optPBE-vdW gives neutral Hg_i in HgCs2ClBr3 in Immm (35-atom cell, from the pure elements) (remark: doubtful: it includes the strain energy of another functional's geometry) a defect formation enthalpy ΔH_f of 0.48 eV.
DFT (PBEsol) predicts that neutral Te_Cd (site 1 of 4) in Zn3Cd4SeTe6 in R3m (42-atom cell) has a theoretical widest gap in the density of states around E_F of 0.261 eV and a theoretical E_gap (HOMO-LUMO) of 0.261 eV.
r2SCAN meta-GGA predicts that the (100) facet of Mn2Ga5 intermetallic in P4/mbm (8.7 Å film) has a ⟨d_NN⟩ of 2.582 Å, a separation of the film's two opposite outermost atomic planes of 8.220 Å and a smallest interatomic separation of 2.499 Å.
HSE06 hybrid DFT gives Mn substituting for Mg in MgLa2N2 in I4/mmm (1 in 5) a substitutional energy of -0.21 eV.
DFT (PBEsol) predicts that the (001) facet of Mg2PdSn2 intermetallic in I41/amd (4.9 Å film) (remark: doubtful) has an electron work function of 3.95 eV.
DFT-LDA predicts that Mn_Zr in Co2ZrSi2 (cobalt zirconium silicide) in I4/mmm (1 in 5) has a density of electronic states g(E) within roughly 0.4 eV on either side of the Fermi level of 0.596 states/eV per atom, a spin polarization near E_F of -2.53 %, a total magnetization of the cell of 3.92 μ_B and a largest local spin magnetic moment μ_spin of 3.707 μ_B.
HSE06 hybrid DFT gives the (010) surface of TlInF3 in C2/m (4.4 Å film) an E_vac − E_CBM of 2.89 eV.
DD-r²SCANH predicts that F_Si (site 2 of 3) in orthorhombic barium silicide (1 in 16) has a theoretical widest gap in the density of states around E_F of 0.814 eV, a theoretical E_gap (HOMO-LUMO) of 0.814 eV, a total magnetization of the cell of 1 μ_B and a largest local spin magnetic moment μ_spin of 0.156 μ_B. As measured, undoped BaSi2 (Pnma) has a band gap of 1.3 eV.
HSE06 hybrid DFT predicts that Mg_Ag (10-fold site) in LaAg9Zn3 intermetallic in P-1 (1 in 18) has a substitutional energy of -0.27 eV.
DFT-LDA gives a two-dimensional crystal of SnSe5 (tin selenide) in C2/m (1 layer) (remark: doubtful: it includes the strain energy of another functional's geometry) a formation energy of -0.04 eV atom⁻¹.
HSEsol predicts that Ir4BiSb3Se4 in R3 has a theoretical E_gap of 1.55 eV.
r2SCAN meta-GGA gives neutral V_Sc (11-fold site) in Sc4RhNi2 intermetallic in R-3m (28-atom cell) a mean radial displacement of the defect's first coordination shell (positive outward) of -0.083 Å and a maximum host-atom displacement Δr_max of 0.369 Å.
SOGGA predicts that N_O in Ni3AuO (nickel gold oxide) in Pm-3m (1 in 7) (remark: doubtful: it includes the strain energy of another functional's geometry) has a substitutional energy of 0.09 eV.
HSE06 hybrid DFT gives the (010) facet of GaInBP3 in Cm (5.5 Å film) a theoretical E_gap of 0.97 eV.
r2SCAN meta-GGA gives the (110) facet of zinc-blende beryllia (5.4 Å film) a surface energy γ of 1.63 J/m^2.
r2SCAN meta-GGA predicts that the (100) facet of disodium chromate (Na2CrO4) in I-42m (8.3 Å film) has an IP of 7.17 eV.
DFT (PBEsol) predicts that neutral V_Pd (site 1 of 4) in Pd13Tl9 intermetallic in P-3m1 (44-atom cell, Tl-rich) has a defect formation enthalpy ΔH_f of 0.78 eV.
DFT (PBEsol) gives HfZrBiSb (hafnium zirconium bismuth antimonide) in P-3m1 a volume per atom of 24.7 A^3/atom.
r2SCAN meta-GGA predicts that the (110) surface of Ti4WCo3 in P4/mmm (6.4 Å film) has a ⟨d_NN⟩ of 2.500 Å, a separation of the film's two opposite outermost atomic planes of 4.439 Å and a smallest interatomic separation of 2.368 Å.
r²SCAN-L gives HfMoSb (hafnium molybdenum antimonide) in I4/mmm a density of electronic states g(E) within roughly 0.4 eV on either side of the Fermi level of 0.323 states/eV per atom.
r2SCAN meta-GGA predicts that In_Sn in U2Fe2Sn intermetallic in P4/mbm (25% In) has a lattice parameter a of 7.258 Å, a unit cell dimension c of 3.309 Å, a ⟨d⟩ from the doped site to its 14 NNs of 3.100 Å and a relative change in mean atomic volume of -0.073 %.
DFT (PBEsol) predicts that O_F (4-fold site) in Rb2KMnF6 (rubidium potassium manganese fluoride) in I4/m (1 in 18) has a total magnetization of the cell of 11 μ_B and a largest local spin magnetic moment μ_spin of 3.338 μ_B.
r2SCAN meta-GGA predicts that Au_Hg (site 3 of 3) in ordered Hg0.375Zn0.625S0.75Se0.25 in P3m1 (1 in 9) has a lattice parameter a of 3.935 Å, a unit cell dimension c of 26.68 Å, a ⟨d⟩ from the doped site to its 4 NNs of 2.541 Å and a relative change in mean atomic volume of -0.861 %.
DFT-LDA predicts that the (100) surface of ZrTi2In5 in I4/mmm (10.6 Å film) has an electron work function of 4.31 eV.